crystal & functional & remark & result \\
\hline
NbN(10$\bar{1}$1) (P$\bar{6}$m2)/Y$_{2}$MoO$_{6}$(110) (C2/c) & r2SCAN+rVV10 & this method failed a lab check: work of separation & work of separation 2.76 J m-2 \\
NdZn(110) (Pm$\bar{3}$m)/InAs(110) (F$\bar{4}$3m) & r2SCAN+rVV10 & this method failed a lab check: work of separation & work of separation 1.57 J m-2 \\
Li$_{3}$TaO$_{4}$(001) (C2/c)/CuCrO$_{2}$(1$\bar{1}$02) (R$\bar{3}$m) & r2SCAN+rVV10 & - & work of separation 1.80 J m-2; shortest nearest-neighbor distance across the interface 1.90 angstrom; interfacial dipole -0.25 eV \\
film of Nb(110) on tetragonal zirconia-type HfO$_{2}$(001) & r2SCAN+rVV10 & this method failed a lab check: a work of adhesion's change between two substrates & work of separation 2.37 J m-2; work of adhesion W$_{ad}$ (at most 2γ_metal) 2.37 J m-2; Young contact angle θ$_{Y}$ 93 deg \\